[DD-RSH-CAM] cubic calcium fluoride, selenium substitutional on fluorine (Se_F): distance from the Se atom to its nearest neighbour, Ca (charge 0) = 2.67 Å, displacement of the Se atom from the lattice site (charge 0) = 0.01 Å, distance from the Se atom to its nearest neighbour, Ca (charge -1) = 2.59 Å, displacement of the Se atom from the lattice site (charge -1) = 0.00 Å